According to r²SCAN ΔSCF on r²SCAN+rVV10 geometries, a C atom (bonded to O and Cr; one of 3 alike) of intact adsorbed Cr(CO)6 on bare Ru(0001) (coverage 0.99 per nm²) (remark: not checked against measurements; at best metastable, as a reacted form is lower) has a core-level C 1s binding-energy shift (relative to C bonded to O and Cr in gaseous Cr(CO)6, after adding the adsorbate-free surface's work function) of -2.43 eV, an initial-state part of the C 1s shift (relative to C bonded to O and Cr in gaseous Cr(CO)6, after adding the adsorbate-free surface's work function) of 0.11 eV and a final-state (screening) part of the C 1s shift (relative to C bonded to O and Cr in gaseous Cr(CO)6, after adding the adsorbate-free surface's work function) of -2.54 eV.

At the RPBE ΔSCF on r²SCAN+rVV10 geometries level, a C atom (bonded to 3 H and Si; one of 2 alike) of intact adsorbed SiMe2(NMe2)2 on uncovered (111) face of aluminum (at a coverage of 0.91/nm²) (remark: not checked against measurements; the hole is probably overscreened in this small cell) shows a core-level C 1s binding-energy shift (relative to C bonded to 3 H and Si in gaseous SiMe2(NMe2)2, after adding the adsorbate-free surface's work function) of -0.54 eV.